DFT results

crystal & symmetry & theory & remark & formation energy [eV/atom] \\
\hline
Co4CuAl5 & P4/mmm & r2SCAN+rVV10 & doubtful: it includes the strain energy of another functional's geometry & -0.5 \\
Pt4TiZr2Si4 & Immm & DFT (LDA) & doubtful: it includes the strain energy of another functional's geometry & -1.0 \\
Hf4Ni4Bi3Sb & Fmm2 & HSE06+D3(BJ) & doubtful: it includes the strain energy of another functional's geometry & -0.4 \\
ScTa6Nb2 & Immm & hybrid DFT (HSE06) & - & 0.1 \\
Cu2Co5 & R-3m & DFT (PBEsol) & - & 0.1 \\
HgCd2Mg2SeTe4 & Cm & MS1 & - & -0.6 \\
Ta2WTe6 & C2/m & rev-vdW-DF2 & - & -0.2 \\
CoNiCuAl2 & P3m1 & hybrid DFT (HSE06) & doubtful: it includes the strain energy of another functional's geometry & -0.1 \\
AlZn2Y2 & P4/mbm & DFT (PBEsol) & - & -0.4 \\
Zr2Co2Cu & P4/mbm & vdW-DF2 & doubtful: it includes the strain energy of another functional's geometry & -0.3 \\
Mg2Pd8Zn & P4/mmm & PET-OMat-S (machine-learned potential) & - & -0.4 \\
VBa3O6 & Cmc2_1 & DFT (PBEsol) & - & -2.6 \\
Al5Ga & P-6m2 & MS0 & doubtful: it includes the strain energy of another functional's geometry & 0.0 \\
CaMg4Pd2 & P42/mnm & DFT (PBEsol) & - & -0.4 \\
Cs2OsCl6 & Fm-3m & MACE-MPA-0 (machine-learned potential) & - & -1.4 \\
Pd4SrSi2 & P4_2/mnm & DFT (PBEsol) & - & -0.7 \\
Sn6Ru4Sc & I-42m & PET-OMAD-S (machine-learned potential) & - & -0.3 \\
SnCu2Au2 & P4/mbm & DFT (r2SCAN) & - & 0.0 \\
Tl3Cs2Br5 & C2/m & DFT (r2SCAN) & - & -1.5 \\
Ti3Ni2AgAl15 & Cm & rev-vdW-DF2 & doubtful: it includes the strain energy of another functional's geometry & -0.2 \\
AgIBr2 & C2/m & DFT (r2SCAN) & - & -0.4 \\
Ga6In2CdZn3Sr3 & C2 & DFT (r2SCAN) & - & -0.4 \\
GaCu2BaS4 & I-42m & DFT (PBEsol) & - & -0.9 \\
Ti6HfSc & Amm2 & TM & doubtful: it includes the strain energy of another functional's geometry & 0.0 \\